DFT results

Within r²SCAN+rVV10//rev-vdW-DF2, HCOO adsorbed on Mo(321) precovered with 10.8 F per nm² (1.11 nm² cell) (remark: the same calculation in rev-vdW-DF2 missed its lab check on clean surfaces) is found to have a formation energy (against H2O(g), CH4(g) and H2(g)) of 1.09 eV and a change in adsorption energy from the clean surface (positive if weaker) of 1.48 eV.

Within HISS, P on Si's site with added H near the interface of nitrided SiO2 on 4H-SiC(11-20) (interface 1, depth 2.2 Å on the 4H-SiC side) (remark: one site in one model; its depth differs with its charge; not checked against measurements) is found to have a passivation reaction energy (negative if exothermic) exchanging atoms with H2 molecules (Fermi level at mid-gap of 4H-SiC) of 0.49 eV.

Within HSE06 on r²SCAN geometries, an O atom (bonded to 2 In and 1 Ga; 2.90 Å from the defect) at an O vacancy holding one H (charge +1; as H on metal; the missing O was bonded to 1 In and 2 Ga; nearest metals Ga at 1.9 Å, In at 2.3 Å, Ga at 2.8 Å, In at 3.5 Å and In at 3.6 Å) in amorphous In-Ga oxide (In:Ga = 1:1) (remark: such values missed their lab check; a learned potential made the glass) is found to have a quadrupole coupling C_Q of ¹⁷O of 3.16 MHz.

Within HISS + transition-state theory with a kT/h prefactor, a regular O atom near the interface of Al2O3 on cation-terminated In0.5Ga0.5As(001) (0.5 Å into the amorphous Al2O3 from interface 1, the upper cation-terminated (001) face of In0.5Ga0.5As against Al2O3, total charge +1, reaction: H in a bond of the channel → H on the interface's O) (remark: one path at one site in one model; the bonds that change differ from those named; the products have a lower arrangement; not checked against measurements) is found to have a log10 of the zero-point-corrected reverse rate per second (at 125 °C) of 8.1 and a log10 of the zero-point-corrected reverse rate per second (at 400 °C) of 10.3.